DFT results

CuRhIn₄ (I422, #97)
functional: r2SCAN meta-GGA
remark: without LO-TO splitting
ω_max(Γ): 207 cm⁻¹